crystal; symmetry; case; theory; remark; ²⁹Si A-tensor principal component of least magnitude [MHz]; median-magnitude eigenvalue of A(²⁹Si) [MHz]; ²⁹Si HF tensor principal value Aii (largest in magnitude) [MHz]
Si; -; S-Ge pair (SSi–GeSi), charge +1, spin 1/2, about C3v symmetry, nucleus: Si with 3 Si at 2.35 Å and 1 Ge at 2.36 Å, 2.36 Å from the atom with the most spin, mean of 3 alike; HSE06 hybrid DFT; the isotropic part lacks core polarization; 10.9; 11.8; 12.7
4H-SiC; P6₃mc; Pd substitutional on Si (PdSi), 4H polytype, charge -1, spin 3/2, on the hexagonal site of Si, about C3v symmetry, nucleus: Si with 4 C at 1.83 to 1.90 Å, 3.09 Å from the atom with the most spin, mean of 6 alike; HSE06 hybrid DFT; the isotropic part lacks core polarization; 0.81; 1.39; 1.61
sinoite (Si₂N₂O); -; Cr substitutional on Si (CrSi), charge +1, spin 1/2, about C1 symmetry, nucleus: Si with 1 O at 1.61 Å and 3 N at 1.71 to 1.76 Å, 2.97 Å from the atom with the most spin; HSE06 hybrid DFT; the isotropic part lacks core polarization; -12.6; -13.0; -16.9
beta-Si₃N₄; -; Bi substitutional on Si (BiSi), charge -2, spin 1/2, about Cs symmetry, nucleus: Si with 4 N at 1.71 to 1.74 Å, 5.66 Å from the atom with the most spin, mean of 2 alike; HSE06 hybrid DFT; the isotropic part lacks core polarization; -3.21; -3.27; -3.78
α-quartz SiO₂; P3₂21; O-Zr pair (Oᵢ–Zr(Si)), charge -1, spin 1/2, about C1 symmetry, nucleus: Si with 4 O at 1.59 to 1.63 Å, 2.92 Å from the atom with the most spin; HSE06 hybrid DFT; the isotropic part lacks core polarization; 0.38; 1.66; 1.72
zinc-blende Si₀.₅Ge₀.₅; F-43m; interstitial Mn (Mnᵢ), an ordered alloy, charge +1, spin 2, about C3v symmetry, nucleus: Si with 4 Ge at 2.39 to 2.46 Å and 1 Mn at 2.52 Å, 2.52 Å from the atom with the most spin, mean of 3 alike; HSE06 hybrid DFT; the isotropic part lacks core polarization; 4.53; 4.82; 7.37
ZrSiO₄; I4₁/amd; Y-F pair (YZr–FO), charge +1, spin 1/2, about C1 symmetry, nucleus: Si with 4 O at 1.62 to 1.66 Å, 3.03 Å from the atom with the most spin; HSE06 hybrid DFT; the isotropic part lacks core polarization; 11.3; 12.9; 13.1